DFT results

Formula; Symmetry; System; Method; Local spin population from Voronoi analysis [electrons]
4H-SiC; P6₃mc; Ta_Si, 4H polytype, charge -1, spin 1, on the quasi-cubic site of Si, about C3v symmetry, nucleus: Si with 4 C at 1.84 to 1.92 Å, 2.89 Å from the atom with the most spin, mean of 3 alike; DD-PBE0 on HSE06 geometries; 0.057
sapphire (Al₂O₃); -; Ga_Al–La_Al, charge +2, spin 1, about C1 symmetry, nucleus: La with 10 O at 2.14 to 3.01 Å, part of the defect, 4.19 Å from the atom with the most spin; r2SCAN on HSE06 geometries; 0.051